Calculated properties

At the r2SCAN ΔSCF on r2SCAN+rVV10 geometries level, an F atom (in C5HF6O2; bonded to C; F-C 1.35 Å; one of 3 alike) of reacted hexafluoroacetylacetone (enol) (split into C5HF6O2 (on Hf and O) and H (on O)) on clean (001) face of HfO$_2$ in the monoclinic phase (coverage 0.95 per nm²) (remark: not checked against measurements; the surface is metastable, as it has a lower form; other products may be lower) shows a core-level F 1s binding-energy shift (relative to F bonded to C in gaseous Hhfac, a mean over 3 such atoms) of -1.90 eV, an initial-state part of the F 1s shift (relative to F bonded to C in gaseous Hhfac, a mean over 3 such atoms) of -1.02 eV and a final-state (screening) part of the F 1s shift (relative to F bonded to C in gaseous Hhfac, a mean over 3 such atoms) of -0.88 eV. According to RPBE ΔSCF on r2SCAN+rVV10 geometries, an F atom (bonded to S; one of 3 alike) of intact adsorbed SF4 on clean NiSi(010) slab (Miller indices referred to the Pnma cell with b shortest) (coverage 0.89 per nm²) (remark: not checked against measurements; the thin slab distorts; the surface is metastable, as it has a lower form; at best metastable, as a reacted form is lower) has a core-level F 1s binding-energy shift (relative to F bonded to S in gaseous SF4, a mean over 3 such atoms, after adding the adsorbate-free surface's work function) of -4.53 eV.